Calculated properties

[r²SCAN+U] ZnMnWO6 (P42nm, no. 102): per-axis rms displacement of Zn atoms from equilibrium at 298 K = 0.077 Å, per-axis rms displacement of Mn atoms from equilibrium at 298 K = 0.056 Å, per-axis rms displacement of W atoms from equilibrium at 298 K = 0.054 Å, per-axis rms displacement of O atoms from equilibrium at 298 K = 0.072 Å
[HSE06 + SOC] (NH4)2SrFe(CN)6·2H2O (C2/c, no. 15), p-type conduction (remark: The holes are so heavy that they may hop rather than move in bands, which the calculation assumes): Seebeck coefficient α for a doping density of 1e+18/cm³ at 300 K = 724 μV K⁻¹, Seebeck coefficient α for a doping density of 1e+19/cm³ at 300 K = 526 μV K⁻¹, Seebeck coefficient α for a doping density of 1e+20/cm³ at 300 K = 330 μV K⁻¹, Seebeck coefficient α for a doping density of 1e+21/cm³ at 300 K = 143 μV K⁻¹